Simulation summary

## PtNbGe (Pnma), (010) slab, film thickness 9.8 Å
DFT-HSE06 results
DOS within ~0.2 eV of EF: 0.488 states/eV per atom

## InScSr, (100) surface slab, thickness t ≈ 7 Å (ordered-cell indices), Mg substitution at the outermost In sites
TM results
DOS within ~0.2 eV of EF: 1.334 states/eV per atom

## Mo₂SiGe₃ (Cm)
vdW-DF3-opt1 results
DOS within ~0.2 eV of EF: 0.185 states/eV per atom

## BiInCuCo (Pmc2₁)
PBEsol+SOC results
DOS within ~0.2 eV of EF: 0.742 states/eV per atom

## Ta4In (I4/m)
WC results
DOS within ~0.2 eV of EF: 0.764 states/eV per atom

## In₄ScY₂La (R-3m), (10-10) slab, film thickness 7.6 Å
DFT (LDA) results
DOS within ~0.2 eV of EF: 0.832 states/eV per atom

## NiSi₂P₃ (Imm2), (100) slab, film thickness 5.2 Å
WC results
DOS within ~0.2 eV of EF: 0.605 states/eV per atom

## NbPd4 (I4/m), (100) surface, 15.6 Å film
DFT-r2SCAN results
DOS within ~0.2 eV of EF: 0.626 states/eV per atom

## Al₃NiCo₄ (R3m), (11-20) slab, film thickness 3.9 Å
DFT-r2SCAN results
DOS within ~0.2 eV of EF: 0.550 states/eV per atom
spin polarization near the Fermi level: -23.19 %
maximum local spin moment: 2.143 μB

## Ni₂Nb, (001) surface slab, thickness t ≈ 11 Å (ordered-cell indices), Ti substitution at the outermost Nb sites
DFT-r2SCAN results
DOS within ~0.2 eV of EF: 0.602 states/eV per atom

## Hf₄ScN₄ (I4/m), (001) slab, film thickness 9.0 Å
DFT-PBEsol results
DOS within ~0.2 eV of EF: 0.421 states/eV per atom

## SnNb₄C₂P (P-6m2), (11-20) slab, film thickness 4.9 Å
DFT-PBEsol results
DOS within ~0.2 eV of EF: 0.631 states/eV per atom

## YCuP (P-6m2)
r2SCAN+SOC results
DOS within ~0.2 eV of EF: 0.425 states/eV per atom
⟨vF⟩: 4.736 10⁵ m/s

## Zn₃Fe₄, (001) surface slab, t_film ≈ 10 Å, surface ∥ parent {100}_cubic, outermost Zn → Ag
DFT-PBEsol results
DOS within ~0.2 eV of EF: 0.848 states/eV per atom
spin polarization near the Fermi level: -37.08 %
maximum local spin moment: 2.545 μB

## Pd₈Rh (I4/mmm), (110) slab, film thickness 17.4 Å
DFT-HSE06 results
DOS within ~0.2 eV of EF: 1.163 states/eV per atom

## SnInSr₂ (Fm-3m), (110) slab, film thickness 8.5 Å
DFT-r2SCAN results
DOS within ~0.2 eV of EF: 0.544 states/eV per atom

## PtTa (P4/mmm), (110) slab, film thickness 17.8 Å
DFT-HSE06 results
DOS within ~0.2 eV of EF: 0.491 states/eV per atom

## HfB2, (10-11) film, about 15 Å thick, with Zr for the outermost Hf
DFT-r2SCAN results
DOS within ~0.2 eV of EF: 0.168 states/eV per atom

## Ru₂GdB₂ (Fddd), (010) slab, film thickness 4.4 Å
DFT-PBEsol results
DOS within ~0.2 eV of EF: 0.750 states/eV per atom
spin polarization near the Fermi level: -4.15 %
maximum local spin moment: 6.913 μB

## PdPtTeSe₃ (Pc), (010) slab, film thickness 12.0 Å
rev-vdW-DF2 results
DOS within ~0.2 eV of EF: 0.357 states/eV per atom

## Ga₂Ag₂Mg₂Ba (R-3m)
optB88-vdW results
DOS within ~0.2 eV of EF: 0.502 states/eV per atom

## AlGa₂Ca (Pnma), (001) slab, film thickness 16.7 Å
DFT (LDA) results
DOS within ~0.2 eV of EF: 0.293 states/eV per atom

## Cu6Al (R-3m), (11-20) surface, 6.5 Å film
DFT-PBEsol results
remark: doubtful
DOS within ~0.2 eV of EF: 0.210 states/eV per atom

## IrGe₂ (Fm-3m), (110) slab, film thickness 16.7 Å
r2SCAN+SOC results
DOS within ~0.2 eV of EF: 0.403 states/eV per atom